Simulation summary

Calculations on ReSrON2 (space group No. 1) with r²SCAN yield a cell volume per atom of 12.3 Å³/atom.

With r²SCAN, we obtain for Zn2Pd5Fe (space group No. 55) a Vzz at the Fe nucleus of 3.72 ×10²¹ V/m², a (Vxx − Vyy)/Vzz at the Fe site of 0.58, a Vzz at the Zn nucleus of -1.37 ×10²¹ V/m², a (Vxx − Vyy)/Vzz at the Zn site of 0.97, a magnitude of the Zn quadrupole coupling constant of 4.03 MHz and a highest nuclear quadrupole resonance frequency of zinc of 1.07 MHz.